Calculated properties

Calculations on monoclinic BiGaSe3 [No. 12] with HSE06 yield a calculated band gap of 1.1 eV.